Simulation summary

With HSE06 ΔSCF on r2SCAN+rVV10 geometries, we obtain for a Si atom (in C3H9OSi; bonded to H, O and C, and to O of the surface) of the adsorbed product of the step O-H* + SiHMe(OEt)2 → O-SiHMe(OEt)* + EtOH on a-SiO2 (4.1 OH/nm²) (coverage 0.69 per nm²) (remark: not checked against measurements; one small patch, and a learned potential made the glass; the surface is metastable, as it has a lower form; the product may have lower forms) a core-level Si 2p3/2 binding-energy shift (relative to Si bonded to H, 2 O and C in gaseous SiHMe(OEt)2) of 0.54 eV.
With HSE06 ΔSCF on r2SCAN+rVV10 geometries, we obtain for a Si atom (in a molecule with no bond to the surface; bonded to N and 3 C; one of 2 alike) of intact adsorbed SiMe3(NHSiMe3) on hydroxylated (0001) surface of α-Al2O3 with a bridging OH density of 15.3 nm⁻² (coverage 0.73 per nm²) (remark: not checked against measurements) a ΔBE(Si 2p3/2) relative to Si bonded to N and 3 C in gas-phase SiMe3(NHSiMe3) of -0.96 eV.
With PBEsol ΔSCF on r2SCAN+rVV10 geometries, we obtain for a Si atom (in BrH2Si; bonded to 2 H and Br, and to 3 Cu of the surface) of reacted SiH2Br2 (split into BrH2Si (on Cu) and Br (on Cu)) on adsorbate-free Cu(111) (coverage 1.14 per nm²) (remark: not checked against measurements; other products may be lower) a Si 2p3/2 CLS (reference: Si bonded to 2 H and 2 Br in SiH2Br2 gas, adsorbate-free surface WF added) of -3.24 eV.
With HSE06 ΔSCF on r2SCAN+rVV10 geometries, we obtain for a Si atom (bonded to 4 F, and to O of the surface) of intact adsorbed SiF4 on hydroxylated anatase TiO2 (001) facet with 4.7 singly coordinated OH groups per nm² (coverage 0.78 per nm²) (remark: not checked against measurements; the real surface's full reconstruction is left out) a silicon 2p3/2 core-electron binding energy shift (ΔCEBE) from Si bonded to 4 F in gaseous SiF4 of -2.46 eV.
With r2SCAN ΔSCF on r2SCAN+rVV10 geometries, we obtain for a Si atom (bonded to 2 Cl, and to 3 Mo of the surface) of intact adsorbed SiCl2 on adsorbate-free Mo(110) (coverage 0.89 per nm²) (remark: not checked against measurements; at best metastable, as a reacted form is lower) a Si 2p3/2 BE shift from Si with 2 bonded Cl neighbors in SiCl2 vapor (WF of the adsorbate-free surface added) of -4.55 eV, a silicon 2p3/2 chemical shift (initial-state part, relative to silicon bonded to 2 Cl in SiCl2 vapour, after adding the work function of the surface without adsorbates) of -0.59 eV and a final-state (FS) term of the Si 2p3/2 CLS (ref. Si bound to 2 Cl in SiCl2 gas, adsorbate-free surface WF added) of -3.96 eV.
With PBEsol ΔSCF on r2SCAN+rVV10 geometries, we obtain for a Si atom (bonded to 2 N and 2 C) of intact adsorbed SiMe2(NMe2)2 on pristine GaAs (110) facet (coverage 0.74 per nm²) (remark: not checked against measurements) a Si 2p3/2 CLS w.r.t. Si coordinated to 2 N and 2 C in the free Me2Si(NMe2)2 molecule of 0.45 eV.
With r2SCAN ΔSCF on r2SCAN+rVV10 geometries, we obtain for a Si atom (in C3H9OSi; bonded to O and 3 C) of reacted SiMe3(OH) (split into C3H9OSi (on Zr) and H (on O)) on pristine (-111) facet of m-ZrO2 (coverage 0.75 per nm²) (remark: not checked against measurements; other products may be lower) a core-level Si 2p3/2 binding-energy shift (relative to Si bonded to O and 3 C in gaseous SiMe3(OH)) of -1.06 eV, an initial-state part of the Si 2p3/2 shift (relative to Si bonded to O and 3 C in gaseous SiMe3(OH)) of 0.18 eV and a final-state (screening) part of the Si 2p3/2 shift (relative to Si bonded to O and 3 C in gaseous SiMe3(OH)) of -1.24 eV.
Calculations on a Si atom (bonded to 4 Br) of intact adsorbed SiBr4 on bare Rh(111) (coverage 1.01 per nm²) with PBEsol ΔSCF on r2SCAN+rVV10 geometries (remark: not checked against measurements; at best metastable, as a reacted form is lower) yield a Si 2p3/2 BE shift from Si with 4 bonded Br neighbors in SiBr4 vapor (WF of the adsorbate-free surface added) of -2.16 eV.